Simulation summary

Calculations on Cl substitution for Si at the (112)[1-10] symmetric tilt GB in C11b-type WSi2 (substituting on the most open Si site, one solute atom per 0.82 nm²) with DFT (r2SCAN) (remark: not checked against measurements) yield a segregation energy from a substitutional site in bulk WSi2 (negative if bound) of -0.91 eV.